Computed values

According to hybrid DFT (HSE06), Ge on Zr's site next to Ge on Zr's site in monoclinic ZrO2 (space group P21/c) (charge +1, spin 1/2, about Ci symmetry, nucleus: Zr with 7 O at 2.05 to 2.30 Å, 4.52 Å from the atom with the most spin, mean of 2 alike) (remark: the isotropic part lacks core polarization) has an anisotropic component (A∥ − A_iso)/2 of the ⁹¹Zr hyperfine tensor of -0.15 MHz.